First-principles data

Formula & Symmetry & Functional & Remark & Result \\
\hline
YAsO3 & R3m, no. 160 & SCAN+rVV10 & doubtful & hole effective mass mh* harmonically averaged over directions 2.287 m_e \\
GeGa2O4 & Ama2, no. 40 & PBEsol & doubtful & hole effective mass mh* harmonically averaged over directions 2.674 m_e \\
Na2TlSbSe4 & I-42m, no. 121 & r2SCAN-L & doubtful & hole effective mass mh* harmonically averaged over directions 1.355 m_e \\
Y2OSeF2 & R-3m & PBEsol & - & hole effective mass mh* harmonically averaged over directions 0.786 m_e; GH 57.26 GPa; Young's modulus (Voigt–Reuss–Hill average) 147.6 GPa; C11 200.3 GPa; C12 99.87 GPa \\
BeZn3TeS3 & Cm, no. 8 & PBEsol & - & hole effective mass mh* harmonically averaged over directions 0.352 m_e; GH 36.18 GPa; Young's modulus (Voigt–Reuss–Hill average) 93.13 GPa; highest zone-center phonon frequency of the computed cell 519.0 cm⁻¹; energy relative to the composition-weighted average of BeZn3Te4 and BeZn3S4 in their I-42m forms 42.48 meV/atom; VRH Poisson's ratio 0.287 \\
In3Ga3S3TeSe2 & P31m, no. 157 & vdW-DF3-opt1 & - & hole effective mass mh* harmonically averaged over directions 0.273 m_e; energy relative to the composition-weighted average of InGaSSe and InGaSTe in their P3m1 forms -0.441 meV/atom \\
SbGaSO6 & P312, no. 149 & r2SCAN+D3(BJ) & - & hole effective mass mh* harmonically averaged over directions 0.466 m_e \\
Zr2Ni2AlSb & I-42d, no. 122 & PBEsol & - & hole effective mass mh* harmonically averaged over directions 0.626 m_e; GH 79.57 GPa; Young's modulus (Voigt–Reuss–Hill average) 199.6 GPa; C11 258.4 GPa; C12 75.65 GPa; C13 74.64 GPa \\
Ba3Lu4O9 & R32, no. 155 & LDA & - & hole effective mass mh* harmonically averaged over directions 0.938 m_e \\
RbMgAgTe2 & I-4m2, no. 119 & LDA & doubtful & hole effective mass mh* harmonically averaged over directions 0.972 m_e \\
Mg2GeS4 & I-42m, no. 121 & r²SCAN & - & hole effective mass mh* harmonically averaged over directions 1.660 m_e \\
GaTaO4 & Cmmm & mBJ & - & hole effective mass mh* harmonically averaged over directions 1.984 m_e \\